Calculated properties

With PET-OMat-S (machine-learned potential), we obtain for the Al_{Hg} defect in ordered Hg0.25Zn0.75O (Pmn21) (1/4 substitution) a substitution energy E_sub of -5.73 eV.
Calculations on Ti5In2Sn (I4/mmm) with SevenNet-0 (machine-learned potential) yield an elastic modulus C44 of 30.81 GPa, a Poisson's ratio ν_H in the Hill approximation of 0.402, a longitudinal wave speed c_L in a polycrystal of 4.377 km/s, a transverse wave speed c_T in a polycrystalline solid of 1.769 km/s and a Debye characteristic temperature from elastic data of 224.7 K.
With PBEsol, we obtain for Co11PbSi4 (Pm-3m) a formation energy per atom of -0.09 eV/atom.
With DSH, we obtain for the Ti_{Sc} defect (site 1 of 3) in S3Sc2 (R-3) (1/12 substitution) a calculated maximum bandgap in the neighbourhood of the Fermi energy of 2.745 eV, a calculated electronic gap between occupied and empty levels of 2.745 eV, a net magnetic moment of the simulation cell (spin only) of 1 μB and a highest spin moment of any atom of 0.843 μB. Experiment gives undoped S3Sc2 (Fddd) a band gap of 2.8 eV.